r2SCAN+D3(BJ) predicts that C14H10N4O4 [P-1] (at 0.5 GPa) has an electron effective mass m* of 3.41 m0. r2SCAN+D3(BJ) gives C6H11NSe5 [P1] (at 4 GPa) an electron effective mass m* of 1.11 m0. rev-vdW-DF2 gives GeClBr [C2/m] an electron effective mass m* of 0.44 m0. TM predicts that C3H6N6O5 [P21/c] (at 6 GPa) has an electron effective mass m* of 4.74 m0. WC predicts that BaSnV2O8 [P-3m1] has an electron effective mass m* of 3.13 m0. DFT (PBEsol) gives PbCsCl3 [Pm-3m] (on the lattice of CsPbBr3) an electron effective mass m* of 0.31 m0. DFT (PBEsol) gives TiCaO3 [Amm2] an electron effective mass m* of 0.71 m0. DFT (PBEsol) gives La2OSeF2 [R-3m] an electron effective mass m* of 1.40 m0.